Relaxed structures from a DFT study of one Sc atom on free-standing monolayer 1T-HfS2 with two S vacancies, one in each face and as close as they can be

They can include metastable forms and reference structures, such as a clean host or a free molecule. Learned potentials proposed many of the starting structures, and made any amorphous part.

A slab (Hf16S30Sc, net moment 1 μB), relaxed in r2SCAN+rVV10:
47
Lattice="14.5334 0 0 -7.2667 12.5863 0 0 0 17" pbc="T T F"
S 0.912 2.59 6.716
S -4.57 12.084 6.716
S 11.726 2.606 6.752
S 4.595 2.656 6.776
S -0.925 5.756 6.755
S 2.766 5.774 6.769
S 9.965 5.756 6.775
S -2.746 8.911 6.755
S 0.931 8.931 6.776
S 8.117 8.856 6.753
S -0.885 12.098 6.769
S 8.168 2.627 6.864
S 6.357 5.764 6.864
S 4.58 8.977 6.851
S 2.795 12.068 6.85
Hf 2.821 1.631 8.071
Hf -0.945 1.703 8.053
Hf -6.267 10.92 8.054
Hf 11.774 4.744 8.217
Hf 0.911 4.755 8.18
Hf 9.993 7.828 8.217
Hf -0.92 7.862 8.169
Hf 2.712 7.857 8.221
Hf -2.695 11.002 8.179
Hf 0.891 11.01 8.221
Hf 6.39 1.564 8.303
Hf 9.969 1.583 8.285
Hf 8.177 4.723 8.323
Hf 4.548 4.756 8.303
Hf 6.354 7.846 8.285
Hf 4.438 10.955 8.372
S 4.45 0.521 9.627
S -0.863 3.579 9.629
S 2.674 3.597 9.627
S 0.886 6.806 9.633
S -0.932 9.954 9.633
S -4.6 10.053 9.629
S 8.169 0.499 9.729
S 11.867 0.572 9.724
S 6.35 3.669 9.749
S 10.025 3.685 9.72
S -2.706 6.831 9.657
S 4.515 6.829 9.73
S 8.201 6.843 9.72
S 6.427 9.996 9.725
S 2.712 9.959 9.769
Sc 6.876 12.364 10.284

A slab (Hf16S30Sc, net moment 1 μB), relaxed in r2SCAN+rVV10:
47
Lattice="14.5334 0 0 -7.2667 12.5863 0 0 0 17" pbc="T T F"
S 0.771 2.644 6.607
S -4.594 11.936 6.608
S 4.707 2.72 6.672
S -0.965 5.759 6.812
S 2.738 5.769 6.785
S -2.763 8.875 6.813
S 0.897 8.911 6.841
S -0.904 12.076 6.784
S 11.826 2.606 6.89
S 8.239 2.652 6.89
S 6.412 5.814 6.89
S 9.976 5.763 6.886
S 8.168 8.945 6.893
S 4.549 8.985 6.94
S 2.786 12.037 6.94
Hf 2.745 1.588 7.658
Hf 6.388 1.611 8.241
Hf 0.885 4.745 8.172
Hf 4.586 4.73 8.243
Hf -2.716 10.984 8.172
Hf -0.87 1.689 8.256
Hf 11.779 4.744 8.32
Hf 2.689 7.798 8.265
Hf 9.996 7.835 8.32
Hf -0.927 7.858 8.255
Hf -6.239 10.995 8.261
Hf 0.829 11.02 8.264
Hf 9.995 1.579 8.363
Hf 8.188 4.731 8.404
Hf 6.363 7.871 8.363
Hf 4.316 10.886 8.536
S 4.368 0.586 9.554
S 2.688 3.49 9.554
S 8.135 0.524 9.736
S 11.963 0.512 9.677
S 0.889 6.761 9.692
S 4.519 6.787 9.737
S -0.969 9.979 9.692
S 6.422 10.109 9.677
S -0.801 3.605 9.759
S 6.31 3.645 9.755
S 10.023 3.661 9.813
S -2.7 6.834 9.762
S 8.179 6.853 9.813
S -4.544 10.094 9.762
S 2.598 9.894 9.857
Sc 2.087 1.204 10.393

A slab (Hf16S30Sc, net moment 1 μB), relaxed in r2SCAN+rVV10:
47
Lattice="14.5334 0 0 -7.2667 12.5863 0 0 0 17" pbc="T T F"
S 0.874 2.656 6.504
S -0.935 5.781 6.737
S 2.777 5.8 6.744
S 11.805 2.631 6.789
S 4.596 2.683 6.759
S 9.974 5.75 6.815
S -2.757 8.9 6.815
S 0.912 8.927 6.827
S -4.615 12.009 6.762
S -0.917 12.083 6.789
S 8.193 2.608 6.858
S 6.392 5.796 6.855
S 8.155 8.936 6.854
S 4.554 8.982 6.931
S 2.79 12.006 6.897
Hf 2.655 1.632 7.946
Hf -0.79 1.733 8.125
Hf 0.925 4.67 8.111
Hf -2.68 4.689 8.231
Hf 4.528 4.703 8.242
Hf -0.905 7.814 8.198
Hf 2.666 7.764 8.233
Hf -2.707 11.033 8.219
Hf 6.343 1.605 8.291
Hf 10.038 1.584 8.274
Hf 8.193 4.695 8.321
Hf 6.339 7.808 8.333
Hf 10.044 7.763 8.258
Hf -6.224 10.87 8.285
Hf 0.82 11.031 8.264
Hf 4.3 10.875 8.522
S 12.032 0.517 9.566
S 4.381 0.56 9.594
S 8.169 0.529 9.703
S 2.732 3.625 9.682
S 10.037 3.647 9.738
S -0.862 3.668 9.721
S 6.342 3.662 9.735
S 0.888 6.74 9.663
S -2.699 6.817 9.701
S 4.511 6.816 9.726
S 8.196 6.817 9.745
S -4.532 9.996 9.734
S -0.947 9.956 9.675
S 6.411 10.087 9.671
S 2.588 9.895 9.833
Sc 0.942 2.206 10.496

A slab (Hf16S30Sc, net moment 1 μB), relaxed in r2SCAN+rVV10:
47
Lattice="14.5334 0 0 -7.2667 12.5863 0 0 0 17" pbc="T T F"
S 0.9 2.572 6.7
S 11.72 2.603 6.73
S 4.618 2.669 6.711
S -0.933 5.749 6.728
S 2.758 5.769 6.738
S -2.757 8.908 6.727
S 0.92 8.924 6.737
S 8.112 8.852 6.73
S -4.592 12.084 6.7
S -0.894 12.094 6.738
S 8.167 2.632 6.83
S 6.361 5.76 6.831
S 9.962 5.754 6.752
S 4.571 8.967 6.814
S 2.782 12.065 6.814
Hf -0.96 1.709 8.043
Hf 2.867 1.658 7.999
Hf -6.269 10.904 8.043
Hf 0.902 4.753 8.149
Hf -0.927 7.858 8.141
Hf -2.701 10.995 8.148
Hf 11.765 4.744 8.2
Hf 9.989 7.82 8.2
Hf 2.704 7.854 8.182
Hf 0.885 11.005 8.182
Hf 6.408 1.562 8.268
Hf 9.963 1.58 8.253
Hf 8.178 4.724 8.302
Hf 4.555 4.772 8.268
Hf 6.348 7.842 8.253
Hf 4.42 10.945 8.332
S 4.442 0.532 9.58
S -0.866 3.581 9.613
S 2.679 3.585 9.58
S -2.708 6.83 9.64
S 0.88 6.802 9.601
S -4.6 10.049 9.613
S -0.938 9.951 9.601
S 8.161 0.492 9.704
S 11.857 0.56 9.692
S 6.345 3.666 9.714
S 10.019 3.678 9.699
S 4.504 6.826 9.704
S 8.192 6.841 9.699
S 2.703 9.954 9.733
S 6.411 9.992 9.692
Sc 6.832 12.338 10.3

A slab (Hf16S30Sc, net moment 1 μB), relaxed in r2SCAN+rVV10:
47
Lattice="14.5334 0 0 -7.2667 12.5863 0 0 0 17" pbc="T T F"
S 4.637 2.691 6.44
S 11.805 2.574 6.481
S -0.926 5.746 6.511
S 2.729 5.764 6.526
S 9.975 5.763 6.533
S -2.757 8.901 6.537
S 0.908 8.922 6.523
S 8.151 8.925 6.544
S -0.892 12.092 6.53
S 0.84 2.517 6.595
S 8.19 2.632 6.569
S 6.367 5.794 6.565
S 4.555 8.978 6.607
S -4.649 12.07 6.562
S 2.782 12.059 6.574
Hf 2.904 1.695 7.74
Hf 0.883 4.704 7.946
Hf -0.907 7.828 7.942
Hf -2.704 11.009 7.929
Hf 6.451 1.589 8.013
Hf 10.028 1.605 8.025
Hf 13.474 1.691 7.991
Hf 8.183 4.726 8.011
Hf 11.788 4.689 7.971
Hf 4.566 4.78 8.002
Hf 2.687 7.845 7.952
Hf 10.028 7.775 8.002
Hf 6.346 7.861 8.04
Hf 8.221 10.868 7.975
Hf 0.906 11.016 7.968
Hf 4.436 10.983 8.118
S 4.47 0.557 9.331
S 2.72 3.59 9.36
S 6.346 3.675 9.445
S -2.705 6.803 9.447
S 0.896 6.813 9.405
S -4.561 10.009 9.418
S -0.938 9.962 9.383
S 6.395 10.026 9.427
S 8.178 0.52 9.467
S -0.841 3.695 9.522
S 9.925 3.734 9.549
S 4.511 6.825 9.458
S 8.184 6.846 9.46
S 2.675 9.965 9.487
S 11.819 0.458 9.553
Sc 11.8 2.639 10.56

A slab (Hf16S30Sc, net moment 1 μB), relaxed in r2SCAN+rVV10:
47
Lattice="14.5334 0 0 -7.2667 12.5863 0 0 0 17" pbc="T T F"
S 11.397 2.983 6.539
S 7.85 2.735 6.768
S 4.564 2.733 6.892
S -0.942 5.912 6.917
S 9.745 5.956 6.947
S 2.638 5.867 7.101
S 6.159 5.874 7.087
S -2.852 8.913 7.051
S -0.914 11.98 7.118
S 0.917 9.004 7.213
S -4.824 11.85 7.245
S 0.714 2.383 7.371
S 7.957 9.035 7.369
S 4.508 9.053 7.425
S 3.802 12.479 7.655
Sc 12.954 1.681 7.942
Hf 9.668 1.937 8.06
Hf 2.949 1.474 8.178
Hf 11.667 4.848 8.185
Hf 0.78 4.805 8.448
Hf 7.955 4.824 8.422
Hf 6.271 1.607 8.45
Hf 4.391 4.696 8.524
Hf -1.03 7.871 8.474
Hf -2.776 10.982 8.49
Hf 9.936 7.816 8.566
Hf 2.619 7.799 8.694
Hf 6.241 7.702 8.805
Hf 0.654 10.928 8.756
Hf 8.227 10.793 9.013
Hf 4.586 10.69 9.166
S 8.28 0.637 9.708
S -1.233 3.593 9.65
S 9.913 3.679 9.702
S 6.554 12.579 9.693
S 4.42 0.542 9.924
Hf 0.625 2.093 9.944
S 2.62 3.517 9.861
S 6.284 3.645 9.906
S -2.797 6.756 9.913
S 0.733 6.726 10.033
S 4.37 6.667 10.147
S 8.192 6.69 10.064
S -1.046 9.928 10.087
S -4.457 9.898 10.195
S 2.573 9.985 10.238
S 6.414 9.605 10.461

A slab (Hf16S30Sc, net moment 1 μB), relaxed in r2SCAN+rVV10:
47
Lattice="14.5334 0 0 -7.2667 12.5863 0 0 0 17" pbc="T T F"
S 11.533 2.828 6.87
S -0.974 5.763 6.949
S -2.78 8.855 6.943
S -4.672 11.907 6.872
S -0.836 12.113 6.935
S 4.62 2.716 6.971
S 0.994 8.924 6.986
S 8.155 2.668 7.082
S 2.722 5.759 7.082
S 9.842 5.787 7.096
Sc 12.908 0.823 7.183
S 0.511 2.335 7.193
S 6.246 5.77 7.24
S 8.052 8.914 7.18
S 3.072 12.123 7.155
S 4.629 8.998 7.264
Hf 2.823 1.448 8.067
Hf -2.635 10.981 8.292
Hf 0.798 4.778 8.435
Hf -0.906 7.885 8.352
Hf 0.999 11.056 8.379
Hf 6.37 1.579 8.494
Hf 9.964 1.691 8.527
Hf 11.766 4.749 8.463
Hf 2.679 7.828 8.513
Hf 9.976 7.828 8.503
Hf 8.224 10.914 8.545
Hf 4.366 4.606 8.617
Hf 8.089 4.723 8.619
Hf 6.273 7.756 8.715
Hf 4.547 10.903 8.885
S 12.285 0.749 9.63
Hf 0.14 1.805 9.566
S 4.401 0.461 9.731
S 2.399 3.318 9.793
S -0.892 10 9.762
S 8.183 0.5 9.898
S 0.837 6.817 9.911
S -2.698 6.899 9.876
S -4.485 10.031 9.866
S 6.262 3.579 10.011
S 9.988 3.698 9.998
S -1.014 3.928 10.034
S 2.604 9.954 10.015
S 4.413 6.754 10.075
S 8.204 6.803 10.058
S 6.482 10.013 10.13

A slab (Hf16S30Sc, net moment 1 μB), relaxed in r2SCAN+rVV10:
47
Lattice="14.5334 0 0 -7.2667 12.5863 0 0 0 17" pbc="T T F"
S 4.653 2.689 6.375
S -0.929 5.743 6.433
S 2.76 5.733 6.429
S -2.76 8.914 6.433
S 0.917 8.923 6.415
S 4.575 8.908 6.396
S -0.924 12.113 6.429
S 2.732 12.098 6.396
S 0.867 2.532 6.457
S 11.813 2.586 6.457
S 8.168 2.653 6.476
S 6.379 5.752 6.476
S 9.971 5.759 6.491
S 8.144 8.941 6.457
S -4.643 12.076 6.457
Hf 2.914 1.685 7.661
Hf 13.553 1.643 7.833
Hf 2.718 7.806 7.808
Hf -0.899 7.875 7.839
Hf 8.197 10.92 7.833
Hf 0.85 11.041 7.808
Hf 4.474 10.977 7.754
Hf 9.92 1.599 7.893
Hf 0.909 4.732 7.863
Hf -2.741 4.755 7.924
Hf -4.522 7.839 7.924
Hf 6.343 7.796 7.892
Hf -2.717 11.012 7.863
Hf 6.407 1.6 7.956
Hf 8.176 4.723 7.986
Hf 4.586 4.752 7.956
S 4.452 0.545 9.278
S -0.89 3.586 9.325
S 2.696 3.587 9.278
S -2.7 6.835 9.35
S 0.907 6.812 9.298
S -4.609 10.027 9.325
S -0.916 9.97 9.298
S 2.74 9.975 9.325
S 8.187 0.479 9.364
S 11.853 0.51 9.374
S 6.353 3.671 9.42
S 10.016 3.654 9.383
S 4.507 6.855 9.364
S 8.17 6.851 9.382
S 6.367 10.014 9.374
Sc 4.531 11.008 10.625

A slab (Hf16S30Sc, net moment 1 μB), relaxed in r2SCAN+rVV10:
47
Lattice="14.5334 0 0 -7.2667 12.5863 0 0 0 17" pbc="T T F"
S 4.685 2.708 6.428
S 11.745 2.647 6.538
S 2.731 5.776 6.54
S 0.888 8.925 6.527
S 2.739 12.037 6.504
S -0.91 12.064 6.514
S 0.843 2.467 6.645
S 8.212 2.66 6.565
S -0.94 5.744 6.576
S 6.378 5.798 6.602
S 9.985 5.766 6.601
S -2.759 8.912 6.582
S 8.173 8.894 6.556
S 4.554 8.956 6.585
S -4.676 12.082 6.632
Hf 2.998 1.717 7.747
Hf 9.974 1.478 8.032
Hf 6.486 1.559 7.981
Hf 13.42 1.722 7.955
Hf 0.923 4.756 7.95
Hf 4.577 4.798 8.02
Hf -0.858 7.895 7.955
Hf 2.696 7.907 7.973
Hf 8.267 10.783 7.994
Hf -2.638 11.041 7.962
Hf 0.936 11.053 8.013
Hf 8.169 4.67 8.095
Hf 11.765 4.742 8.069
Hf 10.037 7.782 8.065
Hf 6.301 7.857 8.054
Hf 4.342 10.969 8.093
S 4.474 0.573 9.37
S 2.723 3.594 9.357
S 0.889 6.78 9.437
S -0.922 9.973 9.445
S 6.358 10.071 9.391
S 11.908 0.551 9.534
S -0.916 3.621 9.461
S 9.994 3.638 9.501
S 6.341 3.669 9.477
S -2.702 6.826 9.488
S 4.523 6.825 9.495
S 8.167 6.843 9.477
S -4.553 9.994 9.467
S 8.096 0.55 9.567
S 2.665 9.886 9.58
Sc 2.74 12.084 10.572

A slab (Hf16S30Sc, net moment 1 μB), relaxed in r2SCAN+rVV10:
47
Lattice="14.5334 0 0 -7.2667 12.5863 0 0 0 17" pbc="T T F"
S 11.707 2.85 6.671
S 7.898 2.766 6.849
S 0.943 2.655 7.008
S 4.553 2.669 7.001
S -0.908 5.91 7.019
S 9.846 5.901 7.033
S 6.29 5.737 7.103
S 2.709 5.784 7.092
S 4.573 8.652 7.067
S 0.912 8.984 7.121
S -0.977 12.039 7.134
S -2.82 9.009 7.171
S 8.056 8.969 7.282
S -4.919 12.062 7.505
S 3.104 12.103 7.544
Hf 9.804 1.911 7.989
Hf -1.073 2.079 8.116
Hf 2.91 1.73 8.402
Hf -2.821 4.968 8.375
Hf 6.366 1.588 8.521
Hf 8.075 4.76 8.546
Hf 0.897 4.886 8.511
Hf -0.943 7.955 8.527
Hf 4.511 4.764 8.594
Hf 9.965 7.846 8.641
Hf 2.68 7.86 8.591
Hf 4.701 10.471 8.597
Hf -2.775 11.037 8.648
Hf 0.833 11.011 8.598
Hf 6.335 7.644 8.719
Hf 8.129 10.674 8.965
S 6.158 12.501 9.223
S 8.319 0.711 9.835
S 10.049 3.601 9.767
S -1.027 3.691 9.836
S 4.491 0.63 9.989
S 2.606 3.62 9.955
S 6.327 3.663 9.999
S -2.711 6.816 10.01
S 0.819 6.84 10.029
S 4.421 6.714 10.107
S 8.217 6.694 10.117
S -0.917 10.023 10.07
S 2.765 10.01 10.087
S -4.518 9.906 10.246
Sc 3.362 12.496 10.169
S 6.294 9.603 10.329

A slab (Hf16S30Sc, net moment 3 μB), relaxed in r2SCAN+rVV10:
47
Lattice="14.5334 0 0 -7.2667 12.5863 0 0 0 17" pbc="T T F"
S 11.685 2.822 6.438
S 7.939 2.799 6.566
S 0.865 2.675 6.727
S 4.526 2.799 6.699
S -0.918 5.895 6.721
S 9.863 5.906 6.745
S 2.646 12.096 6.693
S 0.885 8.959 6.788
S -1.079 12.115 6.763
S 2.707 5.896 6.862
S -2.847 8.997 6.851
S 6.317 5.896 6.95
S 8.059 8.919 7.133
S -4.939 12.079 7.22
Hf 9.767 1.779 7.74
Hf -1.122 2.009 7.917
S 4.689 9.215 7.86
Hf 2.865 1.81 8.068
Hf -2.816 4.899 8.099
Hf 0.763 11.083 8.149
Hf 6.314 1.666 8.211
Hf 0.862 4.876 8.199
Hf -1 7.945 8.207
Hf 8.151 4.779 8.251
Hf 4.534 4.878 8.346
Hf -2.793 11.058 8.292
Hf -4.492 7.792 8.385
Hf 2.543 7.918 8.371
Sc 4.129 11.522 8.533
Hf 6.53 7.679 8.747
Hf 8.22 10.659 8.764
S 6.42 12.456 9.009
S 8.252 0.7 9.48
S 10.05 3.551 9.472
S 4.467 0.67 9.626
S -1.006 3.69 9.581
S 2.598 3.646 9.657
S 6.349 3.675 9.702
S -2.644 6.793 9.745
S -0.973 10.058 9.681
S 0.79 6.851 9.763
S 2.378 10.179 9.916
S 8.389 6.569 9.972
S 4.406 6.732 9.961
S -4.375 9.902 9.968
Hf 4.496 9.085 10.445
S 6.845 9.565 10.562

A slab (Hf16S30Sc, net moment 1 μB), relaxed in r2SCAN+rVV10:
47
Lattice="14.5334 0 0 -7.2667 12.5863 0 0 0 17" pbc="T T F"
S 2.183 12.152 6.032
S 7.898 2.89 6.319
S 0.762 8.909 6.509
S 0.915 2.828 6.604
S 4.485 2.956 6.565
S 12.024 1.379 6.656
S -0.986 5.832 6.688
S 2.735 5.939 6.696
S -1.332 12.125 6.655
S 6.413 5.949 6.774
S 10.071 5.935 6.801
S -2.844 9.089 6.902
S 4.805 9.098 7.23
S 8.168 9.097 7.263
Hf 9.557 1.666 7.447
Sc 4.142 11.465 7.392
Hf 0.738 11.102 7.748
Hf 6.191 1.746 7.969
S 1.421 0.027 8.054
Hf -0.604 1.53 8.123
Hf 2.849 2.084 8.092
Hf 8.176 4.812 8.102
Hf 0.917 4.901 8.098
Hf -0.886 7.955 8.098
Hf 2.598 8.036 8.09
Hf 4.568 5.036 8.196
Hf -2.689 4.975 8.277
Hf -4.488 7.91 8.433
Hf -2.624 11.016 8.483
Hf 6.636 7.66 8.66
S 10.129 3.374 9.141
S 8.167 0.687 9.178
S 2.58 10.409 9.217
Hf 7.91 10.534 9.211
S 5.728 11.983 9.355
S 4.415 0.725 9.494
S -0.932 3.53 9.464
S 6.347 3.739 9.52
S 0.894 6.996 9.611
S -0.794 10.068 9.635
S 2.678 3.9 9.659
S 4.407 7.035 9.746
S -2.571 6.833 9.769
Hf 4.813 9.569 9.775
S 8.497 6.497 9.895
S -4.366 9.925 10.015
S 6.924 9.14 10.968

A slab (Hf16S30Sc, net moment 1 μB), relaxed in r2SCAN+rVV10:
47
Lattice="14.5334 0 0 -7.2667 12.5863 0 0 0 17" pbc="T T F"
S 0.851 2.983 6.503
Sc 6.498 10.552 6.512
S 4.601 2.729 6.631
S 8.037 2.693 6.818
S -1.019 5.937 6.847
S 2.783 5.953 6.803
S 11.756 2.578 6.883
S 6.386 5.894 6.935
S 9.928 5.878 7.015
S 0.932 9.013 6.981
S -0.936 11.956 7.039
S -2.834 9.015 7.123
S 4.632 9.037 7.098
S 8.158 9.021 7.31
S 3.041 12.067 7.312
S -6.299 12.542 7.361
Hf 2.723 1.888 7.834
Hf -0.799 1.854 8.026
Hf 0.939 4.941 8.134
Hf 9.683 1.723 8.213
Hf 6.228 1.571 8.308
Hf -2.791 4.834 8.345
Hf 4.571 4.837 8.266
Hf -0.866 7.895 8.387
Hf 2.753 7.925 8.447
Hf 8.084 4.824 8.453
Hf 1.024 11.025 8.472
Hf 6.322 7.802 8.647
Hf 9.939 7.896 8.657
Hf -2.515 10.878 8.683
Hf 4.61 10.807 8.922
Hf 7.813 10.785 9.166
S 4.105 0.588 9.435
S 2.612 3.603 9.522
S -0.819 3.65 9.606
S 9.997 3.621 9.749
S 13.273 0.118 9.764
S 8.108 0.628 9.797
S 6.227 3.637 9.758
S 0.895 6.785 9.804
S 4.393 6.659 9.905
S -2.645 6.754 9.9
S -0.795 9.94 10.021
S 8.188 6.677 10.064
S 2.617 9.874 10.069
S -4.515 10.014 10.073
S 6.175 9.541 10.497

A slab (Hf16S30Sc, net moment 1 μB), relaxed in r2SCAN+rVV10:
47
Lattice="14.5334 0 0 -7.2667 12.5863 0 0 0 17" pbc="T T F"
S 0.988 2.834 6.649
S 4.707 2.751 6.842
S 8.081 2.727 6.96
S -1.069 5.879 7.011
S 2.776 5.906 7.046
S -0.927 12.034 7.046
S 0.902 8.933 7.133
S -4.754 11.818 7.069
S 6.309 5.806 7.22
S 9.906 5.851 7.193
S -2.869 8.884 7.156
S 2.957 11.968 7.341
S 4.57 9.01 7.381
S 7.996 9.078 7.407
S 12.101 2.432 7.716
Hf 2.84 1.52 7.859
Hf 9.772 1.603 8.279
Hf 0.842 4.94 8.312
Hf 6.31 1.618 8.478
Hf 4.43 4.659 8.509
Hf -0.97 7.923 8.543
Hf -2.768 11.028 8.471
Hf 0.829 11.018 8.534
Hf 8.133 4.693 8.605
Hf -2.751 4.838 8.605
Hf 0.011 2.061 8.721
Hf 2.634 7.829 8.652
Hf 9.909 7.879 8.682
Hf 6.302 7.737 8.808
Hf 8.119 11.062 8.932
Hf 4.446 10.782 9.025
S 13.399 0.086 9.622
S 2.4 3.359 9.628
S 4.349 0.609 9.719
S 8.173 0.571 9.904
S 6.234 3.606 9.981
S 9.946 3.573 9.998
S 0.803 6.821 10
S -0.99 10.026 9.976
S 4.381 6.66 10.096
S 8.164 6.721 10.148
S -2.766 6.885 10.085
S -4.559 10.078 10.148
S -0.875 3.926 10.162
S 2.559 9.933 10.223
Sc 11.95 2.148 10.345
S 6.333 9.716 10.351

A slab (Hf16S30Sc, net moment 1 μB), relaxed in r2SCAN+rVV10:
47
Lattice="14.5334 0 0 -7.2667 12.5863 0 0 0 17" pbc="T T F"
Sc 6.309 9.942 6.441
S 11.659 2.755 7.309
S 4.631 2.765 7.444
S 8.182 8.794 7.427
S 6.354 12.126 7.441
S 0.886 2.637 7.489
S 8.058 2.718 7.464
S 4.426 8.873 7.48
S 2.733 12.068 7.53
S -0.956 5.825 7.591
S 2.682 5.809 7.593
S 6.307 5.826 7.585
S 9.94 5.808 7.566
S 0.864 8.933 7.577
S -2.77 8.956 7.584
S -0.967 12.109 7.575
S -4.708 12.121 7.665
Hf 13.4 1.763 8.57
Hf 9.82 1.676 8.737
Hf 2.921 1.776 8.725
Hf 8.071 10.758 8.906
Hf 4.572 10.922 8.925
Hf 6.358 1.597 9.024
Hf 0.875 4.807 9.01
Hf 11.721 4.867 9.027
Hf -0.949 7.93 9.048
Hf 6.294 7.948 9.037
Hf -2.793 11.025 9.002
Hf 0.901 11.021 8.967
Hf 8.114 4.846 9.069
Hf 4.531 4.9 9.089
Hf 2.709 7.927 9.076
Hf 9.902 7.921 9.06
S -1 3.474 10.308
S 4.439 0.644 10.368
S 8.23 0.61 10.368
S 2.662 3.604 10.376
S 9.978 3.595 10.353
S -0.95 10.04 10.449
S 2.716 10.08 10.445
S 6.319 3.702 10.455
S -2.77 6.841 10.502
S 0.852 6.824 10.492
S 8.125 6.838 10.522
S -4.625 10.037 10.46
S 6.31 10.064 10.532
S 4.492 6.868 10.559

A slab (Hf16S30Sc, net moment 1 μB), relaxed in r2SCAN+rVV10:
47
Lattice="14.5334 0 0 -7.2667 12.5863 0 0 0 17" pbc="T T F"
Sc 12.16 0.255 6.506
S 4.671 2.677 7.164
S 11.791 2.549 7.279
S 8.255 2.572 7.334
S -0.909 5.688 7.258
S 2.725 5.747 7.294
S 9.981 5.717 7.296
S 6.385 5.769 7.322
S -2.735 8.868 7.252
S 0.927 8.894 7.261
S 8.143 8.896 7.264
S -4.673 12.048 7.326
S 2.764 12.003 7.316
S -0.891 12.057 7.27
S 0.804 2.396 7.429
S 4.593 9.043 7.404
Hf 2.965 1.683 8.476
Hf 0.879 4.656 8.722
Hf 4.571 4.774 8.735
Hf 10.056 7.74 8.738
Hf -0.894 7.809 8.674
Hf 2.707 7.865 8.708
Hf 8.231 10.797 8.714
Hf -2.664 10.972 8.664
Hf 6.477 1.543 8.762
Hf 11.816 4.64 8.767
Hf 8.218 4.662 8.8
Hf 6.333 7.832 8.78
Hf 0.931 10.985 8.753
Hf 10.025 1.504 8.888
Hf 13.433 1.52 8.876
Hf 4.527 11.073 9.052
S 4.48 0.517 10.066
S 2.741 3.558 10.101
S 0.912 6.765 10.138
S -0.947 9.919 10.141
S -4.549 9.963 10.142
S -0.913 3.65 10.208
S 6.348 3.643 10.17
S -2.699 6.795 10.182
S 4.528 6.806 10.21
S 8.205 6.808 10.182
S 2.644 9.917 10.238
S 6.441 9.971 10.237
S 8.122 0.464 10.253
S 9.996 3.671 10.258
S 11.797 0.542 10.494

A slab (Hf16S30Sc, net moment 1 μB), relaxed in r2SCAN+rVV10:
47
Lattice="14.5334 0 0 -7.2667 12.5863 0 0 0 17" pbc="T T F"
S 11.232 3.036 6.405
S 4.484 8.941 6.794
S 2.554 12.068 6.779
S 9.74 5.824 6.871
S 7.924 2.752 7.003
S 6.224 5.744 7.027
S 0.873 8.845 6.957
S 8.313 8.86 7.04
S -0.844 5.473 7.127
S 2.677 5.617 7.148
S 4.506 2.578 7.223
S -2.653 9.003 7.207
S -1.108 12.072 7.212
S 0.989 2.236 7.437
Hf -1.366 2.718 7.794
S -4.904 11.825 8.033
Hf 9.937 1.732 8.051
Hf 6.302 7.903 8.222
Hf 4.267 10.967 8.188
Hf 2.646 7.818 8.346
Hf 0.807 11.002 8.332
Hf 8.196 4.865 8.515
Hf 11.524 4.981 8.466
Hf -4.261 7.608 8.533
Hf -0.933 7.724 8.484
Sc 7.26 12.582 8.492
Hf 6.456 1.587 8.666
Hf 4.616 4.773 8.65
Hf 2.997 1.623 8.804
Hf 0.96 4.687 8.774
Hf -2.674 10.856 8.948
S 12.164 0.762 8.97
Hf 8.627 9.868 9.209
S 6.271 10.35 9.561
S 8.37 0.516 9.787
S 9.915 3.587 9.793
S 4.586 6.973 9.849
S 2.758 10.011 9.772
S 8.106 7.117 9.871
S -1.049 3.731 9.96
S 6.389 3.744 10.04
S 1.04 6.844 9.97
S -0.661 9.837 9.995
S -2.477 6.765 10.128
S 4.706 0.523 10.218
S 2.779 3.645 10.201
S -3.969 9.552 10.595
